crystal  space group  system  theory  result
orthorhombic Sc5Co2As  Fmmm, #69  -  HSE06  DOS near E_F (about ±0.4 eV) 0.670 states/eV per atom
(110) tetragonal TaNbCrRu surface  P4mm, #99  10.9 Å thick  r2SCAN  average nearest-neighbor distance ⟨d_NN⟩ 2.607 Å
monoclinic Mn2Co4AlSn  C2/m, #12  -  LDA  net magnetic moment μ 1.13 μ_B/atom
Ba2CdB2O6  -  (100) film, about 8 Å thick, with Sr for the outermost Ba  PBEsol+SOC  electron affinity 2.14 eV